Sn2Pb3STe4 in C2/m, No. 12; GGA-PBEsol; E_form -0.35 eV/atom
C2H8N2 in P21/c, No. 14, pressurized to 3 GPa; rVV10; conduction-band effective mass 0.58 m₀
TaVW2C3 in R3m, No. 160; GGA-PBEsol; average volume per atom 11.0 Å³ per atom
SrGeF in R-3m, No. 166; HSE; density 4.718 g/cm3; average nearest-neighbor distance 2.533 Å; cell parameter a 4.087 Å; lattice constant c 26.17 Å; Ge-site bond distance averaged over the first neighbor shell 2.565 Å